r²SCAN gives the point defect Pt$_{\mathrm{Cu}}$ in 2H-ScCuO$_2$ (1 in every 8 substituted) a net spin moment of the cell of 1 μB and a largest spin moment on one atom of 0.257 μB.
HSE06 predicts that Hf substituting for V in Nb2VMo in F-43m (1 in 8) has a substitution energy of 0.6 eV.
r2SCAN+D3(BJ)-ATM gives YZnAsO (11$\bar{2}$0) in No. 166 (d$_{slab}$ = 7.8 Å) an electron affinity of 2.8 eV.
HSE03 predicts that In$_2$GaPAs$_2$ in No. 6 has a theoretical widest gap near the Fermi level of 0.440 eV and a theoretical gap between filled and empty levels of 0.440 eV.
WC gives Sr$_3$Ga$_4$ (100) in No. 71 (d$_{slab}$ = 10.7 Å) a density of states within about 0.2 eV of the Fermi level of 0.748 states/eV per atom.
WC gives RuPdP in No. 216 (remark: doubtful: it includes the strain energy of another functional's geometry) an energy of formation of -0.5 eV per atom.
r²SCAN gives Ti$_4$NbMo$_3$Fe$_4$ in No. 10 a density of states within about 0.4 eV of the Fermi level of 0.964 states/eV per atom.
LDA gives La$_2$Ag$_4$ZnGa$_3$ in No. 115 a density of states within about 0.4 eV of the Fermi level of 0.632 states/eV per atom.